Simulation summary

RPBE ΔSCF on r2SCAN+rVV10 geometries predicts that a surface Ru atom (bonded to H and 9 Ru, and to O of the adsorbate; level with the adsorbate-free surface's top heavy atom) beside reacted O3 (split into H2O2 (with H2 from the slab, on Ru) and O (on Ru)) on Ru(0001) fully covered with fcc-site H (adsorbate coverage of 0.99 per nm²) (remark: other products may be lower) has a core-level Ru 3d5/2 binding energy (from the Fermi level, calibrated to one measured line) of 280.02 eV and a core-level Ru 3d5/2 binding-energy shift (relative to the substrate's own line) of 0.02 eV.
r2SCAN ΔSCF on r2SCAN+rVV10 geometries gives a surface Ru atom (bonded to 6 Al and 4 Ru, and to C of the adsorbate; 0.1 Å above the adsorbate-free surface's top heavy atom; one of 2 alike) beside reacted HfCp(NMe2)3 (split into C11H22HfN3 (on Al and Ru) and H (on Ru)) on bare RuAl (110) substrate (adsorbate coverage of 1.00 per nm²) (remark: its lab check passed, but had no case like this; its calibration, in a metal, may not carry over; other products may be lower) a core-level Ru 3d5/2 binding energy (from the Fermi level, calibrated to one measured line) of 278.59 eV.